Computed values

When the gas-phase dissociative ionization e⁻ + FeCp(SiH3)(CO) → Fe(SiH3)(CO) + Cp⁺ + 2 e⁻ is calculated with B2GP-PLYP-D3(BJ)//ωB97X-D3(BJ) (remark: not checked against measurements; spin-contaminated), the thermodynamic energy threshold E_thr at 0 K is 11.54 eV. When antipolar o-Hf₀.₅Zr₀.₅O₂ (Pbca) with Si substituted at 6.25% of the cation sites (coherent with the (001) plane of the polar phase at +3% biaxial strain, in its own most stable orientation, one SQS supercell (Hf₁₅Zr₁₅Si₂O₆₄)) is calculated with HSE06 on r²SCAN+rVV10 geometries (remark: not checked against measurements), the calculated band gap (counting any defect levels) is 5.2 eV. When the gas-phase protolysis WCl5 + HN(CH3)2 → W(N(CH3)2)Cl4 + HCl is calculated with PW6B95-D3(BJ)//ωB97X-D3(BJ) (remark: the same calculation in ωB97M-V missed its lab check on transition metals' reaction enthalpies; strong spin-orbit coupling is left out), the enthalpy of reaction at 298 K is -26.7 kJ/mol. When the surface reaction CH₂CH(ads) + O(ads) → C₂H₂(ads) + OH(ads) on W(110) is calculated with harmonic transition-state theory on RPBE//rev-vdW-DF2 (remark: a lower path, on which other bonds change too, may exist), the log10(kf/s⁻¹) at 200 °C, per site at unit coverages is -0.9, the log10(kf/s⁻¹) at 300 °C, per site at unit coverages is 1.6, the log10(kf/s⁻¹) at 400 °C, per site at unit coverages is 3.3 and the log10 of the reverse rate constant in s⁻¹ at 300 °C, per site at unit coverages is 1.6.